Simulation summary

Task: estimate the r²SCAN result for an O atom (bonded to 2 Ga and 1 Zn; 3.12 Å from the defect) at an O vacancy holding one H (charge -1; as H on metal; the missing O was bonded to 2 Ga and 1 Zn; nearest metals Ga at 1.6 Å, Zn at 1.7 Å, Ga at 2.1 Å, Ga at 3.1 Å and Zn at 3.5 Å) in amorphous InGaZnO4 cooled from the melt at 3 K/ps (remark: such values missed their lab check; a learned potential made the glass; it may ionize in a larger cell; metals trap two of the electrons, and in HSE06 such forms are almost never as stable as charge +1).
Answer: C_Q (e²qQ/h) of ¹⁷O 5.40 MHz and asymmetry parameter η of the electric field gradient tensor 0.48

Q: What does r²SCAN on r²SCAN+rVV10 geometries give for a Hf atom (in BCl3HHfO2; bonded to 2 O and 3 Cl, and to O of the surface) of the adsorbed product of the step B-O-H* + HfCl4 → B-O-HfCl3* + HCl (earlier: BCl3 binds at O-H and loses Cl as HCl, then H2O replaces the grafted group's Cl with OH, releasing HCl (twice)) on low-cristobalite SiO2 (101) facet terminated by single silanols at 4.9/nm² (adsorption density 0.61 nm⁻²) (remark: the product may have lower forms)?
A: The ground-state partial charge on Hf from Bader analysis is 2.48 e, the Bader charge of Hf with the core hole (hole charge included) is 2.53 e and the number of electrons gained by the adsorbate on core-hole formation from Bader analysis, which overestimates the charge transfer is 0.13.

Task: estimate the GGA-PBEsol result for the Σ7 (111) twist grain boundary in diamond-cubic Si (remark: not checked against measurements; may depend on the cell's size).
Answer: specific grain boundary energy 0.509 J/m2

Task: estimate the r²SCAN result for an yttrium dopant on a hafnium site (YHf) in ferroelectric orthorhombic hafnium oxide (net magnetization 1 μB (q = 0), 0 μB (q = -1)) (remark: the same atoms are lower as another defect; such energies were too low in their lab check).
Answer: photon energy of vertical emission on electron capture at charge 0, if radiative 3.97 eV and vertical photoionization energy for hole emission from charge state 0 0.97 eV